| Formula | System | Theory | DOS near E<sub>F</sub> (about ±0.2 eV) [states/eV per atom] |
|---|---|---|---|
| NbS<sub>2</sub> (niobium sulfide) | atomically thin sheet | rSCAN | 0.883 |